Calculated properties

Ti2NiPd5 [I4/mmm] / MACE-MPA-0 (machine-learned potential) / bulk elastic modulus 191 GPa
AlSc2SiZr [P4/mmm] / r2SCAN / bulk elastic modulus 75 GPa
Ba2PbSrO4 [Cmmm] / HSE06 / bulk elastic modulus 84 GPa
AsBa2PZn [P21/m] / PET-OMAD-S (machine-learned potential) / bulk elastic modulus 30 GPa
Au3In4Sn2 [I-4m2] / PBEsol / bulk elastic modulus 73 GPa
IrAuSn4 [P4/mmm] / PET-OMat-S (machine-learned potential) / bulk elastic modulus 78 GPa
Cd2HgTe3 [Cmc21] / PBEsol / bulk elastic modulus 42 GPa
Br5ClCsInPb [P1] / SevenNet-l3i5 (machine-learned potential) / bulk elastic modulus 8 GPa
CuGeZr [P4/nmm] / PET-OMat-S (machine-learned potential) / bulk elastic modulus 130 GPa
AsS2Sc3 [C2/m] / PET-OMAD-S (machine-learned potential) / bulk elastic modulus 99 GPa
lanthanum yttrium oxide (LaYO3) [C2/m] / r2SCAN / bulk elastic modulus 131 GPa
FrKCl2 [R-3m] / PET-MAD-S 1.6+D3(BJ) (machine-learned potential) / bulk elastic modulus 15 GPa
ordered Al0.5In0.5N [P4/mmm] / PBEsol / bulk elastic modulus 212 GPa
CaCuGaLa [F-43m] / PBEsol / bulk elastic modulus 53 GPa
Si2Ti2W [P4/mbm] / PET-OMAD-S (machine-learned potential) / bulk elastic modulus 180 GPa
Hf3Au2CuAl3 [P-62m] / PET-MAD-S 1.6 (machine-learned potential) / bulk elastic modulus 143 GPa
ordered CaAs0.25P1.75 [Cm] / r2SCAN (remark: doubtful: the cells may differ in a second way, such as a distortion that only some of them made, so their differences needn't come from the stated change) / bulk elastic modulus 57 GPa
NbNi [P4/mmm] / PET-OMat-S (machine-learned potential) / bulk elastic modulus 178 GPa
Co8V [I4/mmm] / MACE-MPA-0 (machine-learned potential) / bulk elastic modulus 214 GPa
As2NiSrTa [F222] / MACE-MPA-0 (machine-learned potential) / bulk elastic modulus 71 GPa
Al2CoNi2Pt [P4mm] / PBEsol / bulk elastic modulus 198 GPa
AgCo2Cu [I4/mmm] / EAM (force field) (remark: doubtful: it relaxed to a cell whose proportions differ from the given one's by over 8%) / bulk elastic modulus 140 GPa
Co3Cu3Ta2 [Cm] / EAM (force field) / bulk elastic modulus 194 GPa
rock-salt magnesium telluride / PBEsol / bulk elastic modulus 50 GPa